Calculated properties

Task: estimate the r²SCAN shifted to the HSE06 gap result for lithium aluminum diselenide (Pna2_1, #33).
Answer: energy at which direct absorption first reaches 1 per micrometre 4.24 eV, calculated absorption threshold measured from the band-gap energy 0.07 eV, energy at which direct absorption first reaches 10 per micrometre 4.70 eV, α_direct at λ = 589 nm 0.00 per μm and theoretical maximum power conversion efficiency of a 0.5 μm thick solar cell from direct absorption 0.0 %

Task: estimate the r²SCAN shifted to the HSE06 gap result for alpha-NaVO3 (C2/c).
Answer: energy at which direct absorption first reaches 1 per micrometre 4.91 eV, calculated absorption threshold measured from the band-gap energy 0.04 eV, energy at which direct absorption first reaches 10 per micrometre 4.99 eV, α_direct at λ = 589 nm 0.00 per μm and theoretical maximum power conversion efficiency of a 0.5 μm thick solar cell from direct absorption 0.0 %